When a wurtzite Al0.86Sc0.14N(0001) thin-film capacitor with its top and bottom Rh(111) electrodes shorted together (8 cation layers, ordered alloy with the minority cation in zigzag chains, fcc Rh electrodes strained to the film's in-plane lattice, abrupt interfaces, single domain, at the interface P points away from) is calculated with r2SCAN+rVV10 (remark: not checked against measurements), the areal density of contacts from the film's Sc to the electrode's Rh is 4.9 per nm², the shortest length of contacts from the film's Sc to the electrode's Rh is 2.66 Å and the mean length of contacts from the film's Sc to the electrode's Rh is 3.00 Å.